crystal & symmetry & system & measured & theory & remark & result \\
\hline
monoclinic BaPd2S4 & P2_1/m & (201) surface, S (out of 3 S) termination above S, 2 S (out of 3 S) and BaPd, from the bulk band edges & - & r²SCAN & - & E_vac − E_CBM 4.10 eV \\
cubic Cu7Si & Fm-3m & (110) surface, CuSi (out of Cu3Si) termination above 4 Cu & - & r²SCAN & - & WF 4.81 eV \\
CuPt-ordered GaAs0.5P0.5 & - & O_P center, under the most favorable growth conditions for the defect & - & r2SCAN with HSE06 band edges & further charges may be stable & defect formation energy at the valence band maximum (q = +1) 1.39 eV; defect formation energy at the valence band maximum (q = 0) 2.37 eV; defect formation energy at the valence band maximum (q = -1) 3.22 eV \\
TiCrAlC & P6_3/mmc & disordered solid solution & - & r²SCAN & - & energy of mixing 29.8 meV/atom; symmetric Margules parameter W 0.239 eV per shared site; net spin magnetic moment per atom 0.00 μ_B/atom; density ρ 4.63 g cm⁻³; V/V_Vegard − 1 -0.6 % \\
rhombohedral Cu4Zr7S16 & R3m & Nb_Zr center, Wyckoff position 9b at (0.16, 0.84, 0.39), most favourable chemical potential limit for the defect & - & r2SCAN with HSE06 band edges & - & defect formation energy at the valence band maximum (q = +1) -0.12 eV; defect formation energy at the valence band maximum (q = 0) 0.83 eV; defect formation energy at the valence band maximum (q = -1) 2.04 eV \\
2H-MoS2 & P6_3/mmc & Bi_S center & - & r2SCAN+rVV10 with HSE06 band edges & - & E(0/−1) - E_VBM 0.33 eV; E_CBM - E(0/−1) 1.15 eV \\
oxyvanite (V3O5) & - & (001) surface, O termination above V and O & - & r²SCAN & - & WF 4.59 eV \\
ThSi2-type YSi2 & I41/amd & dilute Mg solute & - & r²SCAN & it replaces Si; with a chemical potential of 0.0 eV for the replaced atom & ΔH_sol (elemental solute reference) 0.24 eV \\
Sc2NiGeSi & C2/m & (001) surface, ending in Sc over Ge & - & r²SCAN & - & outward displacement of the outermost Sc atoms relative to the slab centre -0.06 angstrom \\
orthorhombic Cu2ZnGeS4 & - & Sb_Ge center & - & r2SCAN with HSE06 band edges & - & PL band width W(300 K) for electron capture by the +1 state 0.31 eV \\
Ga2O3 & - & Ga migration by the vacancy mechanism, β-phase, charge -3 & - & r²SCAN & not checked against measurements & hopping barrier ΔEm for the second-shortest site-to-site jump (3.11 Å) 2.39 eV \\
orthorhombic AgInS2 & - & Ag_In center & - & HSE06 & further charges may be stable & E(0/−1) - E_VBM 0.39 eV; E_CBM - E(0/−1) 1.22 eV; E(−1/−2) - E_VBM 1.10 eV; E_CBM - E(−1/−2) 0.51 eV \\
C6H6AgNO3S & P21/c & H vacancy, site 4e at 0.13 -0.01 0.61, in equilibrium with the phases into which the crystal would decompose & - & r2SCAN+rVV10 with HSE06 band edges & further charges may be stable & defect formation energy E^f for a mid-gap Fermi level 1.07 eV \\
monoclinic K2Mn2C12O12·2H2O & P2_1/c & V_K^{0} center, K-rich & - & r2SCAN+rVV10 & - & defect formation energy 3.77 eV \\
monoclinic Ba2SiSe4 & P2_1/m & (10-1) surface, Ba termination above Se, from the bulk band edges & - & r2SCAN+rVV10 & - & IP 4.35 eV \\
polar orthorhombic HfO2 & Pca2_1 & Ti_Hf-F_O pair & - & HSE06 & - & M_tot (q = +2) 1 Bohr magnetons; M_tot (q = +1) 0 Bohr magnetons; M_tot (q = 0) 1 Bohr magnetons; M_tot (q = -1) 2 Bohr magnetons \\
HoCd & Pm-3m & (110) surface, ending in HoCd over HoCd & - & r²SCAN & - & isotropic part of the surface stress tensor (positive for tension) 1.0 N/m \\
PbS & Cmcm & (010) surface, ending in Pb over S, from the bulk band edges & PbS (Fm-3m): ionisation energy 5 eV (photoemission threshold) & HSE06 & - & IP 4.63 eV \\
monoclinic BaBiBS4 & C2/m & S_B center, under the most favorable growth conditions for the defect & - & r2SCAN with HSE06 band edges & - & defect formation energy E^f for a mid-gap Fermi level 0.89 eV \\
monoclinic Ca3Ge2P4 & P2_1/c & C_P center, Wyck. 4e, frac. coords [0.04, 0.69, 0.22] & - & r2SCAN with HSE06 band edges & further charges may be stable & E(0/−1) - E_VBM 0.15 eV; E_CBM - E(0/−1) 1.22 eV \\
corundum (Al2O3) & - & Cu_i-C_O pair & - & PBE0 & a level of C_O–Cu_i may be missing & E(+1/0) - E_VBM 3.96 eV; E(0/−1) - E_VBM 5.37 eV \\
alpha-LaS2 & P2_1/c & V_La^{0} center, La-rich & - & r²SCAN & - & formation energy without structural relaxation 9.12 eV \\
Ag3Cu3P2S8 & P1 & Cl on S's site, site 1a at 0.4 0.5 0.78, in the growth that favours it most & - & r2SCAN with HSE06 band edges & - & defect formation energy at the valence band maximum (q = +1) 0.23 eV; defect formation energy at the valence band maximum (q = 0) 1.25 eV; defect formation energy at the valence band maximum (q = -1) 2.42 eV \\
tetragonal Ag4Cu3F10 & I4/mmm & (001) surface, CuF2 termination above AgF, CuF2 and Ag & - & r²SCAN & - & WF 5.51 eV \\